Crystal	Space group	System	Theory	E − Eβ-Sn [meV per atom]
bct tin	I4/mmm, No. 139	initial space group I4/mmm	GFN1-xTB (tight binding)	-495.3